{"compound": "BeCaCdF4O4S", "space_group": "No. 119", "system": "gap: HSE06, wavelength: 589, thickness: 500", "method": "an independent-particle absorption spectrum (r2SCAN, shifted to HSE06's gap)", "calculated offset of the absorption edge above E_g [eV]": 1.14, "index of refraction n for 589 nm light": 1.56, "birefringence Δn at 589 nm": 0.044}
{"compound": "LiBaAl3N4", "space_group": "P42/m", "system": "gap: HSE06, wavelength: 589, thickness: 500", "method": "an independent-particle absorption spectrum (r2SCAN, shifted to HSE06's gap)", "calculated offset of the absorption edge above E_g [eV]": 0.25, "index of refraction n for 589 nm light": 2.22, "birefringence Δn at 589 nm": 0.065}
{"compound": "Mg5Cd24SnSe30", "space_group": "C2", "system": "gap: own, wavelength: 589, thickness: 500", "method": "r2SCAN meta-GGA", "calculated offset of the absorption edge above E_g [eV]": 0.29, "calculated Kane energy at the minimum direct band gap [eV]": 0.27, "index of refraction n for 589 nm light": 2.79, "birefringence Δn at 589 nm": 0.021}
{"compound": "BNOSr", "space_group": "No. 161", "system": "gap: HSE06, wavelength: 589, thickness: 500", "method": "an independent-particle absorption spectrum (r2SCAN, shifted to HSE06's gap)", "calculated offset of the absorption edge above E_g [eV]": 0.65, "index of refraction n for 589 nm light": 1.89, "birefringence Δn at 589 nm": 0.115}
{"compound": "normal spinel Mg2SnO4", "space_group": "Fd-3m", "system": "gap: HSE06, wavelength: 589, thickness: 500", "method": "an independent-particle absorption spectrum (r2SCAN, shifted to HSE06's gap)", "calculated offset of the absorption edge above E_g [eV]": 0.00, "index of refraction n for 589 nm light": 1.86, "birefringence Δn at 589 nm": 0.000}
{"compound": "AgHgO4V", "space_group": "No. 15", "system": "gap: HSE06, wavelength: 352, thickness: 500", "method": "an independent-particle absorption spectrum (r2SCAN, shifted to HSE06's gap)", "calculated offset of the absorption edge above E_g [eV]": 0.24, "index of refraction n for 352 nm light": 2.52, "birefringence Δn at 352 nm": 0.229}
{"compound": "Li11CuZr4Nb4Te8O48", "space_group": "P1", "system": "gap: HSE06, wavelength: 589, thickness: 500", "method": "an independent-particle absorption spectrum (r2SCAN, shifted to HSE06's gap)", "calculated offset of the absorption edge above E_g [eV]": 0.34, "index of refraction n for 589 nm light": 2.14, "birefringence Δn at 589 nm": 0.074}
{"compound": "Ba3SeSi4", "space_group": "No. 62", "system": "gap: HSE06, wavelength: 589, thickness: 500", "method": "an independent-particle absorption spectrum (r2SCAN, shifted to HSE06's gap)", "calculated offset of the absorption edge above E_g [eV]": 0.12, "index of refraction n for 589 nm light": 4.02, "birefringence Δn at 589 nm": 0.811}
{"compound": "O25Ti12", "space_group": "No. 8", "system": "gap: HSE06, wavelength: 589, thickness: 500", "method": "an independent-particle absorption spectrum (r2SCAN, shifted to HSE06's gap)", "calculated offset of the absorption edge above E_g [eV]": 0.11, "index of refraction n for 589 nm light": 2.30, "birefringence Δn at 589 nm": 0.080}
{"compound": "ilmenite cadmium metastannate", "system": "gap: HSE06, wavelength: 589, thickness: 500", "method": "an independent-particle absorption spectrum (r2SCAN, shifted to HSE06's gap)", "calculated offset of the absorption edge above E_g [eV]": 0.47, "index of refraction n for 589 nm light": 2.04, "birefringence Δn at 589 nm": 0.024}
{"compound": "orthorhombic yttrium trifluoride", "space_group": "No. 62", "system": "gap: HSE06, wavelength: 589, thickness: 500", "expt.": "refractive index 1.46 (at 2500 nm)", "method": "an independent-particle absorption spectrum (r2SCAN, shifted to HSE06's gap)", "calculated offset of the absorption edge above E_g [eV]": 0.13, "index of refraction n for 589 nm light": 1.57, "birefringence Δn at 589 nm": 0.036}
{"compound": "Be4N4W", "space_group": "No. 156", "system": "gap: HSE06, wavelength: 589, thickness: 500", "method": "an independent-particle absorption spectrum (r2SCAN, shifted to HSE06's gap)", "calculated offset of the absorption edge above E_g [eV]": 0.70, "index of refraction n for 589 nm light": 2.81, "birefringence Δn at 589 nm": 0.441}
{"compound": "Ba2Sr2Ni8V8O31F", "space_group": "P1", "system": "gap: own, wavelength: 800, thickness: 500", "method": "r2SCAN+U", "calculated offset of the absorption edge above E_g [eV]": 0.13, "calculated Kane energy at the minimum direct band gap [eV]": 0.01, "index of refraction n for 800 nm light": 2.30, "birefringence Δn at 800 nm": 0.058}
{"compound": "AgSbO3 (silver metaantimonate)", "space_group": "No. 51", "system": "gap: HSE06, wavelength: 589, thickness: 500", "method": "an independent-particle absorption spectrum (r2SCAN, shifted to HSE06's gap)", "calculated offset of the absorption edge above E_g [eV]": 0.44, "index of refraction n for 589 nm light": 2.19, "birefringence Δn at 589 nm": 0.051}
{"compound": "AlSbO4", "space_group": "Pna21", "system": "gap: G0W0, wavelength: 589, thickness: 500", "method": "an independent-particle absorption spectrum (r2SCAN+rVV10, shifted to G0W0's gap)", "calculated offset of the absorption edge above E_g [eV]": 0.10, "index of refraction n for 589 nm light": 1.86, "birefringence Δn at 589 nm": 0.056}
{"compound": "Ba2NbO6Zr", "space_group": "No. 187", "system": "gap: HSE06, wavelength: 589, thickness: 500", "method": "an independent-particle absorption spectrum (r2SCAN, shifted to HSE06's gap)", "calculated offset of the absorption edge above E_g [eV]": 0.58, "index of refraction n for 589 nm light": 2.50, "birefringence Δn at 589 nm": 0.214}